rubidium telluride (RbTe) (#189), at a pressure of 2 GPa; DFT-HSE06; atomic volume: 42.8 Å3/atom
FeV2TeS5 (Cm); rVV10; atomic volume: 19.2 Å3/atom
GeH4 (#217); MACE-MPA-0+D3(BJ) (machine-learned potential); atomic volume: 15.3 Å3/atom
Sr-Ca-Zn compound Sr3Ca3Zn2 (#47); DFT-PBEsol; atomic volume: 35.5 Å3/atom